crystal & space group & theory & remark & result & experiment \\
\hline
Co₈Al & I4/mmm, #139 & r²SCAN & - & volume 11.1 Å³ per atom & - \\
cubic nitrogen(IV) oxide & - & r²SCAN+D4 & - & calculated least direct gap 3.17 eV & - \\
TaWNi & P4/nmm, #129 & PBE & - & formation energy -0.20 eV per atom & - \\
yttrium triiodide (YI₃) & R3̄, #148 & r²SCAN+D4 & - & net magnetic moment 0.00 μB per atom & - \\
BaCu2Mn2S4 & P2/m & r²SCAN & - & largest atomic moment 3.83 μB; magnetisation 0.00 T; lead of parallel spins over the best other order -337 meV per magnetic atom & - \\
MnUF₆ & R3̄, #148 & r²SCAN+rVV10 & - & density 5.54 g/cm³; cohesive energy 5.40 eV/atom & - \\
BaCaAlF7 & C2/m & HSE06 & - & calculated least direct gap 9.61 eV & - \\
LuFe₂O₄ & R3̄m, #166 & r²SCAN+U & - & formation energy -2.39 eV per atom & - \\
PbZnInF₇ & P1, #1 & HSE06 & - & net magnetic moment 0.00 μB per atom & - \\
BiMnO₂F₂ & C2/c, #15 & r²SCAN+rVV10 & - & volume 13.1 Å³ per atom & - \\
Ti₄Ni₃Al₅ & Amm2, #38 & PBE & - & formation energy -0.51 eV per atom & - \\
Ni3Cu & I4/mmm & PBE & - & net magnetic moment 0.40 μB per atom & - \\
NaBeP & P63/mmc & r²SCAN & - & density 2.04 g/cm³; energy above competing phases -111 meV/atom; cohesive energy 3.34 eV/atom & - \\
cobaltous chromate (CoCrO₄) & Cmcm, #63 & PBE & - & largest atomic moment 2.30 μB; magnetisation 0.00 T; size of the spin polarisation at Fermi level 0.0 %; lead of parallel spins over the best other order -7 meV per magnetic atom & - \\
InAl2P3 & Cmc21 & HSE06 & - & net magnetic moment 0.00 μB per atom & - \\
Ba₂Ca₂Sb₂O & I4/mmm, #139 & r²SCAN+rVV10 & - & formation energy -1.92 eV per atom & - \\
LiLuMo2O8 & I-4 & r²SCANh & - & net magnetic moment 0.00 μB per atom & - \\
Mg₄CdTe₅ & R3m, #160 & r²SCAN & - & formation energy -0.96 eV per atom & - \\
MgSO4 & Pnma & GW (G0W0 from r²SCAN) & - & calculated band gap 9.73 eV & - \\
CuVF₈ & P1̄, #2 & r²SCAN+U & - & volume 12.6 Å³ per atom & - \\
TmMn2Ge & Cmcm & r²SCAN & 4f moments left out & net magnetic moment 0.00 μB per atom & - \\
Pb₂OsI₆ & P2₁/c, #14 & r²SCAN+rVV10 & - & formation energy -0.34 eV per atom & - \\
MgSnP₂ & P4₁2₁2, #92 & r²SCAN & - & density 3.25 g/cm³; energy above competing phases 64 meV/atom; cohesive energy 3.29 eV/atom & - \\
U3BC3 & P4/mmm & r²SCAN & - & largest atomic moment 1.31 μB; magnetisation 0.00 T; size of the spin polarisation at Fermi level 0.0 %; lead of parallel spins over the best other order -20 meV per magnetic atom & - \\
CrV4O6 & P1 & r²SCAN+U & - & density 5.23 g/cm³ & - \\
Cs2YAlF6 & R3m & r²SCAN & - & density 3.00 g/cm³; cohesive energy 4.69 eV/atom & - \\
NaAlSi₃O₈ & P4̄, #81 & HSE06 & - & calculated band gap 7.01 eV & - \\
HgNiF₆ & R3̄m, #166 & r²SCAN & - & density 6.72 g/cm³; energy above competing phases 43 meV/atom; cohesive energy 2.95 eV/atom & - \\
Li₃Ni₂RuO₆ & C2, #5 & PBE0 & - & calculated least direct gap 3.25 eV; density 5.24 g/cm³ & - \\
IrAsTe2Cl & P21 & HSE06 & - & calculated least direct gap 1.20 eV & - \\
La2S3 & Pnma & PBE & - & density 4.93 g/cm³; energy above competing phases -52 meV/atom; cohesive energy 5.74 eV/atom & density 4.9 g/cm³ (α, pycnometry); La2S3 (phase not stated): cohesive energy 6.04 eV per atom (heats of formation) \\
Co₂ZrTa₂Te₄ & P3̄m1, #164 & r²SCAN+rVV10 & - & volume 25.0 Å³ per atom & - \\